Ti$_2$HgIBr$_3$ (Cm) by revTPSS (remark: doubtful: it includes the strain energy of another functional's geometry) → ΔE$_{mix}$ vs. C2/m Ti$_2$HgBr$_4$ and C2/m Ti$_2$HgI$_4$ 7.311 meV atom⁻¹